Calculated properties

crystal; system; method; remark; core-level Hf 4f7/2 binding-energy shift (relative to the substrate's own line) [eV]
HfO2(-111) (monoclinic, fluorinated, F coverage 18.3 nm⁻²); "surface Hf atom (bonded to 3 O and 4 F, and to F of the adsorbate; 2.2 Å below the adsorbate-free surface's top heavy atom) beside intact adsorbed MoF6, 0.76 nm⁻² coverage"; HSE06 ΔSCF on r²SCAN+rVV10 geometries; "its lab check passed, but had no case like this; the surface is metastable, as it has a lower form; a bond of the surface opens; less sure for a transition metal in a compound"; 1.14